InHf₃N₂ (space group P6₃/mmc, #194)
functional: r²SCAN
bulk modulus: 184 GPa